Compound; Space group; System; Theory; Remark; Result
Ba1 Ga1 Ge1 H1; #156; at 600 K; DFT (r2SCAN); -; "lattice thermal conductivity κL in the a direction 3.8 W/m-K; κL,b 3.8 W/m-K; c-axis phonon thermal conductivity kph 2.6 W/m-K"
Ag6 S8 Ta1 V1; #115; at 300 K; r2SCAN+rVV10; -; "lattice thermal conductivity κL in the a direction 1.2 W/m-K; κL,b 1.2 W/m-K; c-axis phonon thermal conductivity kph 1.3 W/m-K"
niobium phosphide; #109; at 300 K; DFT (r2SCAN); "metallic, and in good metals electrons carry most of the heat; the lattice part leaves out scattering by electrons, so may be too high"; "κL 51 W/m-K; κ_lat without phonon-isotope scattering 51 W/m-K; κ_lat (grain size 100 nm) 23 W/m-K; lattice thermal diffusivity αL 23 mm²/s; isochoric heat capacity Cv 2.23 MJ/(m³ K); mode-heat-capacity-weighted average anharmonic linewidth as a percentage of frequency 0.23"
As4 Sr3; #43; at 600 K; r2SCAN+rVV10; -; "lattice thermal conductivity κL in the a direction 1.1 W/m-K; κL,b 0.94 W/m-K; c-axis phonon thermal conductivity kph 0.98 W/m-K"
Ge1 Mg1 O6 Te1; #163; at 300 K; DFT (r2SCAN); -; "κL 12 W/m-K; κ_lat without phonon-isotope scattering 12 W/m-K; κ_lat (grain size 100 nm) 7.7 W/m-K; lattice thermal diffusivity αL 4.4 mm²/s; isochoric heat capacity Cv 2.69 MJ/(m³ K); mode-heat-capacity-weighted average anharmonic linewidth as a percentage of frequency 1.2"
CaSn(BO3)2; R-3; at 600 K; DFT (r2SCAN); -; "lattice thermal conductivity κL in the a direction 6.3 W/m-K; κL,b 6.3 W/m-K; c-axis phonon thermal conductivity kph 3.7 W/m-K"
Ce1 Li1 O2; #14; at 300 K; r2SCAN+U; -; "κL 2.7 W/m-K; κ_lat without phonon-isotope scattering 2.7 W/m-K; κ_lat (grain size 100 nm) 2.1 W/m-K; lattice thermal diffusivity αL 1.0 mm²/s; isochoric heat capacity Cv 2.67 MJ/(m³ K); mode-heat-capacity-weighted average anharmonic linewidth as a percentage of frequency 6.6"
fluoborite (Mg3(BO3)F3); -; at 300 K; DFT (r2SCAN); -; "κL 13 W/m-K; κ_lat without phonon-isotope scattering 13 W/m-K; κ_lat (grain size 100 nm) 9.5 W/m-K; lattice thermal diffusivity αL 4.7 mm²/s; isochoric heat capacity Cv 2.80 MJ/(m³ K); mode-heat-capacity-weighted average anharmonic linewidth as a percentage of frequency 0.97"
CuAl2O4; Cm; at 600 K; DFT (r2SCAN); -; "lattice thermal conductivity κL in the a direction 2.8 W/m-K; κL,b 2.8 W/m-K; c-axis phonon thermal conductivity kph 2.5 W/m-K"
BiInS; C2/m; at 300 K; r2SCAN+rVV10; -; "lattice thermal conductivity κL in the a direction 1.3 W/m-K; κL,b 6.2 W/m-K; c-axis phonon thermal conductivity kph 2.0 W/m-K"
Ca3BiO3Cl3; Pnma; at 300 K; DFT (r2SCAN); -; "lattice thermal conductivity κL in the a direction 0.71 W/m-K; κL,b 0.93 W/m-K; c-axis phonon thermal conductivity kph 0.43 W/m-K"
Ba5 Sr1 Te6; #12; at 600 K; r2SCAN+rVV10; -; "lattice thermal conductivity κL in the a direction 2.8 W/m-K; κL,b 2.7 W/m-K; c-axis phonon thermal conductivity kph 2.8 W/m-K"
Co1 F6 Ni1 Zn1; #163; at 300 K; r2SCAN+U; -; "lattice thermal conductivity κL in the a direction 7.6 W/m-K; κL,b 7.6 W/m-K; c-axis phonon thermal conductivity kph 7.1 W/m-K"
Al1 N2 Ti1; #123; at 600 K; DFT (r2SCAN); "metallic, and in good metals electrons carry most of the heat; by r2SCAN, their part is 55 W/(m K) at 300 K; the lattice part leaves out scattering by electrons, so may be too high"; "κL 11 W/m-K; κ_lat without phonon-isotope scattering 12 W/m-K; κ_lat (grain size 100 nm) 8.6 W/m-K; lattice thermal diffusivity αL 2.7 mm²/s; isochoric heat capacity Cv 4.18 MJ/(m³ K); mode-heat-capacity-weighted average anharmonic linewidth as a percentage of frequency 3.5"
Cr1 S6 Y3; #58; at 600 K; DFT (r2SCAN); -; "κL 1.6 W/m-K; κ_lat without phonon-isotope scattering 1.6 W/m-K; κ_lat (grain size 100 nm) 1.4 W/m-K; lattice thermal diffusivity αL 0.80 mm²/s; isochoric heat capacity Cv 2.02 MJ/(m³ K); mode-heat-capacity-weighted average anharmonic linewidth as a percentage of frequency 3.0"
Al1 Cr1 Gd3 S7; #1; at 600 K; DFT (r2SCAN); -; "κL 0.75 W/m-K; κ_lat without phonon-isotope scattering 0.75 W/m-K; κ_lat (grain size 100 nm) 0.67 W/m-K; lattice thermal diffusivity αL 0.39 mm²/s; isochoric heat capacity Cv 1.92 MJ/(m³ K); mode-heat-capacity-weighted average anharmonic linewidth as a percentage of frequency 6.7"